Calculated properties

a (100)-oriented orthorhombic Ag2GeSTe2 surface [Cmc21] (19.5 Å thick layer) was studied in PET-OMat-S (machine-learned potential), where its surface energy γ equals 0.07 J/m^2.

Within HSEsol, the (100) surface of Ag8In [I4/mmm] (8.7 Å film) (remark: doubtful: it includes the strain energy of another functional's geometry) is found to have a surface energy γ of 1.09 J/m^2.

Within PBEsol, the (001) surface of Ba3Si2As4 [C2/c] (9.7 Å film) is found to have a surface energy γ of 0.39 J/m^2.

Within r2SCAN, a (001)-oriented orthorhombic In2HfO5 surface [Cmcm] (10.7 Å thick layer) is found to have a surface energy γ of 1.21 J/m^2.

Within r2SCAN, the (001) surface of ScGa2AlO6 [C2/c] (5.2 Å film) is found to have a surface energy γ of 1.24 J/m^2.

Within r²SCAN+SOC, the (001) surface of Au5Ag6Ga [Immm] (6.0 Å film) (remark: doubtful: it includes the strain energy of another functional's geometry) is found to have a surface energy γ of 1.07 J/m^2.

a (110)-oriented orthorhombic Hf3SiN surface [Cmcm] (9.6 Å thick layer) was studied in optB88-vdW (remark: doubtful: it includes the strain energy of another functional's geometry), where its surface energy γ equals 2.51 J/m^2.

a (100)-oriented tetragonal V3Si2 surface [P4/mbm] (12.6 Å thick layer) was studied in MS1 (remark: doubtful: it includes the strain energy of another functional's geometry), where its surface energy γ equals 2.70 J/m^2.

a (100)-oriented monoclinic Nb2W2Mo3 surface [C2/m] (14.9 Å thick layer) was studied in HSE03+SOC (remark: doubtful: it includes the strain energy of another functional's geometry), where its surface energy γ equals 3.39 J/m^2.

a (0001)-oriented hexagonal TaRh3 surface [P63/mmc] (8.8 Å thick layer) was studied in TM (remark: doubtful: it includes the strain energy of another functional's geometry), where its surface energy γ equals 2.92 J/m^2.

The (100) surface of Ba2CdBi2 [Cmc21] (10.0 Å film) was studied in r²SCAN+rVV10, where its surface energy γ equals 0.74 J/m^2.

a (11-20)-oriented rhombohedral Ca2BiS surface [R-3m] (4.0 Å thick layer) was studied in PBEsol, where its surface energy γ equals 0.65 J/m^2.

a (110)-oriented tetragonal MoRh3Al2 surface [P4/mmm] (6.1 Å thick layer) was studied in PBEsol, where its surface energy γ equals 2.51 J/m^2.

Within r²SCAN+SOC, a (110)-oriented triclinic CaSn2S5 surface [P-1] (7.7 Å thick layer) (remark: doubtful: it includes the strain energy of another functional's geometry) is found to have a surface energy γ of 0.25 J/m^2.

a (101)-oriented monoclinic Ba5Mg4In4 surface [C2/m] (9.4 Å thick layer) was studied in r²SCAN+SOC (remark: doubtful: it includes the strain energy of another functional's geometry), where its surface energy γ equals 0.47 J/m^2.

a (001)-oriented tetragonal NbMn4P2 surface [P42/mnm] (5.4 Å thick layer) was studied in PBEsol, where its surface energy γ equals 3.10 J/m^2.